{"compound": "SrLa2Rh4As4", "space_group": "Pmmm, #47", "method": "r²SCAN", "mean Bader basin volume (Sr) [Å³]": 17.9, "mean Bader basin volume (La) [Å³]": 20.7, "mean Bader basin volume (Rh) [Å³]": 20.4, "mean Bader basin volume (As) [Å³]": 21.1}
{"compound": "Tl3Mn2ScSe6", "space_group": "C2/m", "method": "r²SCAN", "mean Bader basin volume (Tl) [Å³]": 28.3, "mean Bader basin volume (Mn) [Å³]": 11.9, "mean Bader basin volume (Sc) [Å³]": 10.9, "mean Bader basin volume (Se) [Å³]": 29.4}
{"compound": "Ti3AuH3", "space_group": "Pm-3n", "method": "r²SCAN", "mean Bader basin volume (Ti) [Å³]": 10.1, "mean Bader basin volume (Au) [Å³]": 27.1, "mean Bader basin volume (H) [Å³]": 5.2}
{"compound": "Y3Sn2Si2", "space_group": "C2/m, #12", "method": "r²SCAN", "mean Bader basin volume (Y) [Å³]": 17.3, "mean Bader basin volume (Sn) [Å³]": 34.4, "mean Bader basin volume (Si) [Å³]": 23.4}
{"compound": "Mg3Ir2In3", "space_group": "P-62m, #189", "method": "r²SCAN", "mean Bader basin volume (Mg) [Å³]": 5.7, "mean Bader basin volume (Ir) [Å³]": 29.3, "mean Bader basin volume (In) [Å³]": 25.1}
{"compound": "Y2Zr4Al3N3", "space_group": "C2/c, #15", "method": "r²SCAN", "mean Bader basin volume (Y) [Å³]": 15.9, "mean Bader basin volume (Zr) [Å³]": 14.9, "mean Bader basin volume (Al) [Å³]": 25.7, "mean Bader basin volume (N) [Å³]": 13.2}
{"compound": "ZnAu2I4", "space_group": "I-42m, #121", "method": "r2SCAN+rVV10", "mean Bader basin volume (Au) [Å³]": 28.8, "mean Bader basin volume (Zn) [Å³]": 15.7, "mean Bader basin volume (I) [Å³]": 41.0}
{"compound": "Li2Nb3Cl9", "space_group": "C2/m", "method": "r²SCAN", "mean Bader basin volume (Li) [Å³]": 4.1, "mean Bader basin volume (Nb) [Å³]": 13.8, "mean Bader basin volume (Cl) [Å³]": 29.3}
{"compound": "Na3Ca3AlP4", "space_group": "P63mc", "method": "r²SCAN", "mean Bader basin volume (Na) [Å³]": 10.7, "mean Bader basin volume (Ca) [Å³]": 14.6, "mean Bader basin volume (Al) [Å³]": 6.0, "mean Bader basin volume (P) [Å³]": 43.1}
{"compound": "V2O5", "space_group": "P1, #1", "method": "r2SCAN+rVV10", "mean Bader basin volume (V) [Å³]": 7.2, "mean Bader basin volume (O) [Å³]": 15.5}
{"compound": "La2Pt4Zn3In", "space_group": "P-4m2", "method": "r²SCAN", "mean Bader basin volume (La) [Å³]": 21.4, "mean Bader basin volume (Pt) [Å³]": 24.4, "mean Bader basin volume (Zn) [Å³]": 13.6, "mean Bader basin volume (In) [Å³]": 18.7}
{"compound": "V5NiRu6", "space_group": "Immm, #71", "method": "r²SCAN", "mean Bader basin volume (V) [Å³]": 9.1, "mean Bader basin volume (Ni) [Å³]": 11.3, "mean Bader basin volume (Ru) [Å³]": 16.9}
{"compound": "Ni3Zn2Al", "space_group": "P-3m1, #164", "method": "r²SCAN", "mean Bader basin volume (Ni) [Å³]": 13.8, "mean Bader basin volume (Zn) [Å³]": 11.2, "mean Bader basin volume (Al) [Å³]": 6.1}
{"compound": "BaP4O11", "space_group": "P21/c, #14", "method": "r²SCAN", "mean Bader basin volume (Ba) [Å³]": 26.6, "mean Bader basin volume (P) [Å³]": 3.0, "mean Bader basin volume (O) [Å³]": 17.8}
{"compound": "LiBa2Cu3Sb4", "space_group": "P-4m2, #115", "method": "r²SCAN", "mean Bader basin volume (Li) [Å³]": 3.7, "mean Bader basin volume (Ba) [Å³]": 26.6, "mean Bader basin volume (Cu) [Å³]": 17.2, "mean Bader basin volume (Sb) [Å³]": 33.3}
{"compound": "Ti5NbN6", "space_group": "C2/m, #12", "method": "r²SCAN", "mean Bader basin volume (Ti) [Å³]": 7.7, "mean Bader basin volume (Nb) [Å³]": 10.8, "mean Bader basin volume (N) [Å³]": 11.2}